{"compound": "CuZnGaSe3", "space_group": "Cm", "system": "(010) facet, 4.0 Å film", "method": "HISS", "ionization potential [eV]": 6.23}
{"compound": "Ba2Ag2AsSb", "space_group": "P-6m2", "system": "(11-20) surface, 9.4 Å film", "method": "HISS", "electron affinity (EA) [eV]": 2.65}